Calculated properties

DFT (r2SCAN) run on monoclinic HfO2 (space group P21/c), Ba on Hf's site next to interstitial H, charge -3, on the O site with 3 Hf at 2.04 to 2.14 Å (remark: such values missed their lab check) finished: initial-state shift in O 1s core-electron binding energy (ΔCEBE) from its perfect-crystal value, for a single atom 3.1 Å from the defect center = -0.92 eV, initial-state shift in O 1s core-electron binding energy (ΔCEBE) from its perfect-crystal value, for a single atom 3.2 Å from the defect center = -0.89 eV, initial-state shift in O 1s core-electron binding energy (ΔCEBE) from its perfect-crystal value, for a single atom 3.3 Å from the defect center = -0.79 eV, initial-state shift in O 1s core-electron binding energy (ΔCEBE) from its perfect-crystal value, for a single atom 3.4 Å from the defect center = -0.68 eV, initial-state shift in O 1s core-electron binding energy (ΔCEBE) from its perfect-crystal value, for a single atom 3.6 Å from the defect center = -0.49 eV, ΔEB(O 1s) relative to the perfect crystal (initial state, mean of 2 atoms 4.0 Å from the defect centre) = -0.98 eV
DFT (r2SCAN) run on tetragonal SrTiO3 (space group I4/mcm, No. 140), lanthanum-vacancy pair (La_Sr–V_O), q = +3, on O with 2×Ti at 1.96 Å and 4×Sr at 2.67–2.85 Å (remark: such values missed their lab check) finished: ΔEB(O 1s) relative to the perfect crystal (initial state, mean of 2 atoms 2.1 Å from the defect centre) = 0.12 eV, ΔEB(O 1s) relative to the perfect crystal (initial state, mean of 2 atoms 2.2 Å from the defect centre) = 0.16 eV, ΔEB(O 1s) relative to the perfect crystal (initial state, mean of 3 atoms 3.5 Å from the defect centre) = 0.17 eV, initial-state O 1s core-level binding energy shift relative to the pristine crystal, averaged over 4 atoms at 3.6 Å from the defect center (lower value of 2 inequivalent site types at that distance) = 0.03 eV, initial-state O 1s core-level binding energy shift relative to the pristine crystal for an atom 3.6 Å from the defect center (higher value of 2 inequivalent site types at that distance) = 0.18 eV, initial-state shift in O 1s core-electron binding energy (ΔCEBE) from its perfect-crystal value, for a single atom 4.0 Å from the defect center = 0.06 eV
DFT (r2SCAN) run on beta-Ga2O3, carbon-sulfur pair (C_O–S_O), q = 0, 3-fold coordinated O site, host O–Ga bond lengths 1.84–1.94 Å (remark: such values missed their lab check) finished: ΔEB(O 1s) relative to the perfect crystal (initial state, mean of 4 atoms 2.7 Å from the defect centre) = -0.28 eV, ΔEB(O 1s) relative to the perfect crystal (initial state, mean of 2 atoms 3.4 Å from the defect centre) = -0.21 eV, ΔEB(O 1s) relative to the perfect crystal (initial state, mean of 2 atoms 3.7 Å from the defect centre) = -0.04 eV
DFT (r2SCAN) run on HfZrO4 (space group Pc, No. 7), carbon-yttrium pair (C_O–Y_Zr), polar o-phase, (001) planes stacked Hf/Zr/Hf/Zr, q = +1, O site with 2 × d(Zr–O) of 2.04–2.16 Å and 1 × d(Hf–O) of 2.13 Å (remark: such values missed their lab check) finished: initial-state shift in O 1s core-electron binding energy (ΔCEBE) from its perfect-crystal value, for a single atom 3.0 Å from the defect center = 0.45 eV, initial-state chemical shift of the oxygen 1s binding energy, referenced to the perfect host, for the atom with the 3rd highest value among 3 distinct kinds located 3.2 Å from the centre of the defect = -0.23 eV, oxygen 1s initial-state chemical shift in binding energy, referenced to the perfect lattice, for the atom with the 2nd highest value among 3 distinct kinds lying 3.2 Å from the centre of the defect = -0.14 eV, initial-state ΔEB(O 1s), defective minus perfect crystal, for a single atom 3.2 Å from the defect centre (highest signed value of 3 site types there) = 0.59 eV, initial-state shift in O 1s core-electron binding energy (ΔCEBE) from its perfect-crystal value, for a single atom 3.3 Å from the defect center = 0.38 eV, initial-state shift in O 1s core-electron binding energy (ΔCEBE) from its perfect-crystal value, for a single atom 3.8 Å from the defect center = -0.08 eV